Computed values

Formula, Space group, System, Functional, Remark, Result
Zn2Sc6O, "Fm-3m, no. 225", -, r2SCAN, -, mass density 4.127 g/cc; mean nearest-neighbour distance 2.378 angstrom; a-axis length 8.752 angstrom; average nearest-neighbor distance at the 12-coordinate Zn site 3.094 angstrom
CsTiO6I, "P312, no. 149", -, r2SCAN+D3(BJ), -, "wavenumber of the lowest-lying optical phonon at the Brillouin zone centre (negative if imaginary) 58.67 1/cm; orientationally averaged electronic relative permittivity εr,∞ 3.331; long-wavelength index of refraction (isotropic average) 1.825; double refraction (ne − no) -0.334"
VMn2, "I4/mmm, no. 139", -, vdW-DF-cx, -, density of states within about 0.2 eV of the Fermi energy 1.142 states/eV per atom; average band velocity magnitude at EF 3.141 10⁵ m/s
K2SnSe3, "P-1, no. 2", -1.5% biaxial strain parallel to (001), PBEsol, -, "wavenumber of the lowest-lying optical phonon at the Brillouin zone centre (negative if imaginary) 35.28 1/cm; orientationally averaged electronic relative permittivity εr,∞ 4.935; long-wavelength index of refraction (isotropic average) 2.221"
Cs3KAg2P2, "Pm, no. 6", -, r2SCAN+D3(BJ)-ATM, doubtful, "orientationally averaged electronic relative permittivity εr,∞ 6.113; long-wavelength index of refraction (isotropic average) 2.473"
In2GaBBi2Sb2, "Pmm2, no. 25", -, LAK, -, density of states within about 0.2 eV of the Fermi energy 0.076 states/eV per atom
SiS, "Cmc21, no. 36", +3% biaxial strain parallel to (010), HSE06+D3(BJ), doubtful, calculated band gap 0.49 eV
ZrNbGe2Sb2, P4mm, -, optB86b-vdW, -, density of states within about 0.2 eV of the Fermi energy 0.296 states/eV per atom
Y6WO12, "R-3, no. 148", under uniaxial strain of -1.2% in the [0001] direction, DD-RSH-CAM, -, calculated Eg (direct) 6.066 eV
CdHg2Zn2Se5, "R3m, no. 160", -, PET-OMAD-S (machine-learned potential), -, single-crystal elastic constant C44 16.27 GPa; νH 0.351; longitudinal acoustic velocity (polycrystalline average) 3.426 km s⁻¹; polycrystalline shear wave velocity 1.641 km s⁻¹; θD^el 185.4 K
YSi, "Cmcm, no. 63", fixed LuSi cell, HSE06, without LO-TO splitting, highest optical phonon frequency at Γ 389 1/cm
Pt4AgTiCu4, "Pmmm, no. 47", under 20 GPa, r2SCAN, -, wavenumber of the lowest-lying optical phonon at the Brillouin zone centre (negative if imaginary) 50.48 1/cm